Calculated properties

Compound, Symmetry, System, Functional, Remark, Result
ordered Mg0.25Cd0.25Zn0.5O(11-20) slab, "P3m1, #156", thickness t = 5.0 Å, PBEsol+D3(BJ), -, electron affinity 4.07 eV
AgCl, -, "(001) film, about 11 Å thick", r2SCAN+D4, -, electron affinity 4.12 eV
rocksalt AlAs, "Fm-3m, #225", "As-site Se (Se_As), 1/27 substitution", DFT-LDA, doubtful, density of states within about 0.4 eV of the Fermi level 0.326 states/eV per atom
ordered TiPtGe0.5Si0.5(11-20) slab, "R3m, #160", thickness t = 8.3 Å, HSE03, "doubtful: the step to a band edge, which was taken from another method's bands, may not hold here", ionization energy 4.27 eV